First-principles data

## tetragonal VAu₈(110) surface [I4/mmm], thickness t = 12.3 Å
r2SCAN results
remark: not the ground state
surface formation energy: 0.9 J/m2

## Ga2Al [P4/mmm], (001) surface, 18.4 Å film
r2SCAN results
surface formation energy: 0.6 J/m2

## orthorhombic HfGe(100) surface [Cmcm], thickness t = 9.3 Å
r2SCAN results
surface formation energy: 2.1 J/m2

## tetragonal HfNb₂CN₂(110) surface [I4mm], thickness t = 4.4 Å
PBEsol results
surface formation energy: 1.6 J/m2

## MoAl2 [Cmcm], (001) surface, 7.3 Å film
r²SCAN+D3(BJ) results
surface formation energy: 2.7 J/m2

## YCoGe2 [Cmcm], (100) surface, 6.1 Å film
LDA results
remark: doubtful: it includes the strain energy of another functional's geometry
surface formation energy: 1.7 J/m2

## orthorhombic TaNb₃O₈(001) surface [Immm], thickness t = 10.5 Å
PBEsol results
surface formation energy: 1.1 J/m2

## hexagonal BaPdAs(112̄0) surface [P6̄m2], thickness t = 8.6 Å
HSE06 results
remark: doubtful: it includes the strain energy of another functional's geometry
surface formation energy: 0.8 J/m2